Compound  Case  Theory  Remark  Result
clean TiN(100) surface  MoO2Cl2 adsorbed on a full inhibitor layer of methanesulfonic acid (bound by MeSO3H → CH3SO3* + ½ H2; 5.6 per nm²), slab cell with a surface area of 1.78 nm²  r2SCAN+rVV10  its electronic state is in doubt  shortest distance from the molecule's Mo to an inhibitor's O 3.40 Å; height of the precursor's Mo above the undisturbed layer's top heavy atom 3.1 Å; net Bader charge of the adsorbed molecule -0.20 e
bare Ru(0001)  reaction RuO4 → RuO3* + O* at a full inhibitor layer of octylphosphonic acid (bound by OctPO3H2 → PC8H18O3* + ½ H2; 5.7 per nm²), less one molecule per cell,, 1.57 nm² cell, gas at 10 Pa  transition-state theory on r2SCAN+rVV10  not checked against measurements; a structure isn't fully relaxed; from a constrained structure, not a true saddle; other bonds change too; the reference layer relaxed to a lower form; the top may be a constrained point on the way into the layer; with estimated vibrations  log10 of the reverse rate constant in s⁻¹ (250 °C) -9.0; log10 of the reaction probability per collision (250 °C) 0.0
clean W(110)  reaction Ta(NtBu)(NMe2)3 → C10H26N4Ta* + H* (by C-H scission; Ta(NtBu)(NMe2)3 = (tert-butylimido)tris(dimethylamido)tantalum) at a full inhibitor layer of butanethiol (bound by BuSH → C4H9S* + ½ H2; 6.1 per nm²), less one molecule per cell,, 1.48 nm² surface unit cell, gas-phase pressure of 10 Pa  transition-state theory on rev-vdW-DF2//r2SCAN+rVV10  not checked against measurements; from a constrained structure, not a true saddle; the reference layer relaxed to a lower form; with estimated vibrations  Arrhenius activation energy of the reaction from the adsorbed state (250 °C) 3.09 eV; log10 of the rate constant of the reaction from the adsorbed state in s⁻¹ (250 °C) -20.7; log10 of the reaction probability per collision (250 °C) -35.5
clean amorphous HfO2  reaction Hf(OtBu)4 → Hf(OtBu)3* + OtBu* (Hf(OtBu)4 = tetrakis(tert-butoxo)hafnium), slab cell with a surface area of 1.19 nm²  optB88-vdW//r2SCAN+rVV10  r2SCAN+rVV10 missed its lab check on barriers; crowded by its periodic images; one patch of a glass that a learned potential made  activation barrier (from the adsorbed state) 0.43 eV; transition-state energy (relative to the separated reactants) -3.24 eV
bare Cu(111)  reaction C8H20NSi* + H2 → SiMe2(nBu)(NMe2) + H* at a full inhibitor layer of butyl(dimethylamino)dimethylsilane (bound by SiMe2(nBu)(NMe2) → SiC8H20N* + ½ H2; 1.3 per nm²), 1.48 nm² cell, gas at 10 Pa  transition-state theory on optB88-vdW//r2SCAN+rVV10  r2SCAN+rVV10 missed its lab check on layers' densities and losses  log10 of the net rate per site in s⁻¹, ignoring competing reactions (150 °C) -6.3; log10 of the net rate per site in s⁻¹, ignoring competing reactions (250 °C) -4.6; log10 of the net rate per site in s⁻¹, ignoring competing reactions (350 °C) -3.5; log10 of the net rate per site in s⁻¹, ignoring competing reactions (450 °C) -2.6
NH2/H-terminated Si(100)-(2×1) (one of each per dimer, all NH2 on the same side of the dimer row)  reaction N-H* + Hf(NMe2)4 → N-Hf(NMe2)3* + HNMe2 (Hf(NMe2)4 = tetrakis(dimethylamido)hafnium) at a full inhibitor layer of butanethiol (bound by BuSH + NH2* → C4H9S* + NH3; 3.4 per nm²), less one molecule per cell,, slab cell with a surface area of 1.18 nm²  optB88-vdW//r2SCAN+rVV10  not checked against measurements  reaction energy (from the separated reactants to the adsorbed products) -0.60 eV
disordered RuO2/Ru(0001) with 3.8 OH nm⁻², a stand-in for ruthenium's native oxide  reaction Ta(NMe2)5 → C10H29N5Ta* + H* (by C-H scission; Ta(NMe2)5 = pentakis(dimethylamido)tantalum), 1.57 nm² surface unit cell, gas-phase pressure of 10 Pa  transition-state theory on r2SCAN+rVV10  this method missed its lab check on sticking probabilities; one patch of a glass that a learned potential made; other bonds change too; with estimated vibrations  log10 of the prefactor of the reaction from the adsorbed state in s⁻¹ (250 °C) 13.1; log10 of the rate constant of the reaction from the adsorbed state in s⁻¹ (250 °C) 6.7
bare NiSi(010) slab cut from the Pnma cell with b as its shortest edge  reaction [C4H9S]* + Hf(NMe2)4 → NMe2* + [C4H9S]Hf(NMe2)3 (Hf(NMe2)4 = tetrakis(dimethylamido)hafnium) at a full inhibitor layer of butanethiol (bound by BuSH → C4H9S* + H*; 4.4 per nm²), slab cell with a surface area of 1.13 nm²  r2SCAN+rVV10  not checked against measurements; from a constrained structure, not a true saddle; the slab has a lower form  transition-state energy (relative to the separated reactants) 3.34 eV